{"compound": "Sr2TeBr2", "space_group": "R-3m", "system": "+1.5% uniaxial strain along [0001]", "method": "DFT (LDA)", "volume [Å³ per atom]": 35}
{"compound": "BaCF", "space_group": "C2/m", "system": "+1.2% biaxial strain in the (001) plane", "method": "PET-MAD-S 1.6 (machine-learned potential)", "energy relative to the unstrained cell [meV/atom]": 1.616, "mean in-plane stress, positive in tension [GPa]": 0.945}
{"compound": "PdPtLa2P2", "space_group": "P-6m2", "system": "-2% biaxial strain in the (0001) plane", "method": "DFT-HSE06", "remark": "doubtful", "energy relative to the unstrained cell [meV/atom]": 12.24}
{"compound": "In2CdTi2Zr", "space_group": "I4/mmm", "method": "BEEF-vdW", "density of states within about 0.4 eV of the Fermi level [states/eV per atom]": 0.963}
{"compound": "RhMnBaP2", "space_group": "I-4m2", "method": "DFT-HSE06", "bulk modulus [GPa]": 91}
{"compound": "Ca2AsPS6", "space_group": "R3", "system": "-0.5% biaxial strain in the (0001) plane", "method": "HSE06+D3", "calculated smallest direct gap [eV]": 3.558, "energy relative to the unstrained cell [meV/atom]": 0.415, "mean in-plane stress, positive in tension [GPa]": -0.434}
{"compound": "ScInTeS5", "space_group": "P1", "method": "DD-RSH-CAM+SOC", "calculated smallest direct gap [eV]": 2.865}
{"compound": "TaLiN2", "space_group": "I-42d", "method": "revTPSS", "remark": "doubtful", "hole mass (harmonic mean over directions) [m_e]": 1.597}